Computed values

4H-SiC, Ni_Si defect, 4H polytype, charge 0, spin 1, on the hexagonal site of Si, about Cs symmetry, nucleus: C with 3 Si at 1.87 to 1.91 Å and 1 Ni at 1.95 Å, 1.95 Å from the atom with the most spin, mean of 2 alike by DD-PBE0 on HSE06 geometries → ¹³C isotropic hyperfine parameter a_iso 4.87 MHz, axial component b of the carbon-13 hyperfine tensor (A∥ = a + 2b) -3.60 MHz, spin density integrated over the atom's Voronoi cell 0.045 electrons